Calculated properties

Q: What does r²SCAN+rVV10 give for monoclinic BSF (P21/m) (temperature: 300 K)?
A: The κ-weighted median phonon group velocity for transport along the least conductive direction is 1.7 km/s and the median relaxation time τ of the heat carriers in the most thermally resistive direction is 3.8 ps.

Task: estimate the DFT-r2SCAN result for monoclinic ZrTeO5 (C2/c) (temperature: 300 K).
Answer: κ-weighted median phonon group velocity for transport along the least conductive direction 2.8 km/s and median relaxation time τ of the heat carriers in the most thermally resistive direction 7.9 ps

Q: What does r²SCAN+U give for monoclinic ZnFeSi2O6 (C2/c) (temperature: 600 K)?
A: The κ-weighted median phonon group velocity for transport along the least conductive direction is 2.4 km/s and the median relaxation time τ of the heat carriers in the most thermally resistive direction is 4.7 ps.

Task: estimate the r²SCAN+rVV10 result for monoclinic PtSe4 (P21/c) (temperature: 600 K).
Answer: κ-weighted median phonon group velocity for transport along the least conductive direction 1.4 km/s and median relaxation time τ of the heat carriers in the most thermally resistive direction 25 ps

Q: What does r²SCAN+U+rVV10 give for rhombohedral molybdenum(IV) oxide (R3m) (temperature: 300 K)?
A: The median vg (heat carriers, highest-κ direction) is 4.4 km/s and the median relaxation time τ of the heat carriers in the direction of maximum thermal conductivity is 23 ps.

Q: What does DFT-r2SCAN give for monoclinic AgMg2InS4 (Cm) (temperature: 300 K)?
A: The median vg (heat carriers, highest-κ direction) is 1.8 km/s and the median relaxation time τ of the heat carriers in the direction of maximum thermal conductivity is 3.0 ps.

Q: What does r²SCAN+rVV10 give for orthorhombic ZrGeTe4 (Cmc21) (temperature: 600 K)?
A: The κ-weighted median phonon group velocity for transport along the least conductive direction is 1.1 km/s and the median relaxation time τ of the heat carriers in the most thermally resistive direction is 36 ps.

Task: estimate the DFT-r2SCAN result for In2GeS4 (Pnma) (at 300 K).
Answer: κ-weighted median phonon group velocity for transport along the least conductive direction 1.4 km/s and median relaxation time τ of the heat carriers in the most thermally resistive direction 31 ps

Q: What does r²SCAN+rVV10 give for Sn2TeSe3 (Pm) (at 600 K)?
A: The κ-weighted median phonon group velocity for transport along the least conductive direction is 1.1 km/s and the median relaxation time τ of the heat carriers in the most thermally resistive direction is 24 ps.

Q: What does r²SCAN+rVV10 give for triclinic PtSe2F (P-1) (temperature: 300 K)?
A: The median vg (heat carriers, highest-κ direction) is 2.0 km/s and the median relaxation time τ of the heat carriers in the direction of maximum thermal conductivity is 12 ps.

Task: estimate the DFT-r2SCAN result for Bi3O4Cl (C2/c) (at 300 K).
Answer: κ-weighted median phonon group velocity for transport along the least conductive direction 0.98 km/s and median relaxation time τ of the heat carriers in the most thermally resistive direction 8.8 ps

Task: estimate the r²SCAN+rVV10 result for monoclinic aluminum trichloride (C2/m) (temperature: 300 K).
Answer: κ-weighted median phonon group velocity for transport along the least conductive direction 1.7 km/s and median relaxation time τ of the heat carriers in the most thermally resistive direction 14 ps

Q: What does r²SCAN+U give for tetragonal manganese(IV) oxide (P42/m) (temperature: 300 K)?
A: The κ-weighted median phonon group velocity for transport along the least conductive direction is 3.1 km/s and the median relaxation time τ of the heat carriers in the most thermally resistive direction is 81 ps.

Task: estimate the r²SCAN+rVV10 result for orthorhombic Cs2Pd3S4 (Fmmm) (temperature: 600 K).
Answer: κ-weighted median phonon group velocity for transport along the least conductive direction 1.0 km/s and median relaxation time τ of the heat carriers in the most thermally resistive direction 10 ps

Task: estimate the DFT-r2SCAN result for LaOSe (Cmce) (at 300 K).
Answer: median vg (heat carriers, highest-κ direction) 2.2 km/s and median relaxation time τ of the heat carriers in the direction of maximum thermal conductivity 2.8 ps

Task: estimate the DFT-r2SCAN result for ε-Ag2V4O11 (C2/m) (at 300 K).
Answer: median vg (heat carriers, highest-κ direction) 2.5 km/s and median relaxation time τ of the heat carriers in the direction of maximum thermal conductivity 0.42 ps